Calculated properties

Crystal & Space group & Case & Functional & Remark & ⁹¹Zr Fermi contact term A$_{iso}$ [MHz] \\
\hline
monoclinic ZrO2 & P21/c & N on O's site next to Ta on Zr's site, charge -1, spin 1/2, on the O site with 4 Zr at a mean 2.21 Å, about C1 symmetry, nucleus: Zr with 7 O at 2.05 to 2.29 Å, 3.48 Å from the atom with the most spin & DD-PBE0 on HSE06 geometries & hardly checked against measurements for such a metal; the isotropic part is numerically unsure by about 3 MHz; the isotropic part lacks core polarization & -8.98 \\